DFT results

According to MS1, Nb3VO10 (space group Pm) (remark: doubtful: it includes the strain energy of another functional's geometry) has an E_f of -2.60 eV atom⁻¹.
At the DSH level, Lu3AlO6 (space group No. 148) shows a calculated maximum gap around the Fermi energy of 7.629 eV and a calculated energy gap between occupied and unoccupied states of 7.629 eV.